{"formula": "Mo-Ru-Al compound MoRu2Al", "sg": "Fm-3m", "xc": "PBEsol", "volume [Å³ per atom]": 13.9}
{"formula": "indium gallium selenide InGaSe2", "sg": "P6_3mc", "xc": "PET-MAD-S 1.6+D3(BJ) (machine-learned potential)", "volume [Å³ per atom]": 26.9}
{"formula": "magnesium cadmium oxide MgCd2O3", "sg": "Cm", "xc": "PBE", "volume [Å³ per atom]": 15.3}
{"formula": "NbSb2O7F", "sg": "Cmmm", "xc": "LDA", "volume [Å³ per atom]": 12.2}
{"formula": "lutetium scandium aluminum nitride LuScAlN3", "sg": "Imm2", "xc": "r2SCAN", "volume [Å³ per atom]": 11.2}
{"formula": "cobalt nickel arsenide CoNiAs2", "sg": "P-3m1", "xc": "SevenNet-l3i5 (machine-learned potential)", "volume [Å³ per atom]": 14.1}
{"formula": "tantalum titanium carbide Ta2TiC3", "sg": "Immm", "xc": "PET-MAD-S 1.6 (machine-learned potential)", "volume [Å³ per atom]": 10.8}
{"formula": "barium strontium titanium oxide BaSrTi2O6", "sg": "R3m", "xc": "PBEsol", "volume [Å³ per atom]": 12.3}